| Formula | System | Functional | Remark | A_iso(¹¹⁵In) [MHz] | Weakest principal hyperfine coupling to the indium-115 nucleus [MHz] | Principal value of A(¹¹⁵In) with the second-largest magnitude [MHz] | ¹¹⁵In hyperfine interaction along the principal axis of strongest coupling [MHz] |
|---|---|---|---|---|---|---|---|
| amorphous InGaZnO4 | In atom (neighbours O at 2.09, 2.12, 2.13, 2.18 and 2.27 Å; nearest metal Ga at 3.06 Å; 4.82 Å from the defect) at an O vacancy (charge +1; the missing O was bonded to 3 In and 1 Zn; nearest metals In at 1.8 Å, Zn at 1.9 Å, In at 2.5 Å, In at 2.6 Å and Ga at 3.5 Å) | DFT-r2SCAN | not checked against measurements; a learned potential made the glass; this method's Ga and In couplings were 30 to 70% too small in two measured radicals; the isotropic part lacks core polarization; this form is never the stable one in HSE06 | 45.2 | 43.7 | 44.0 | 47.9 |